Computed values

Task: estimate the MACE-MPA-0 (machine-learned potential) result for tetragonal calcium diazenide in #139.
Answer: atomic volume 13.4 Å3/atom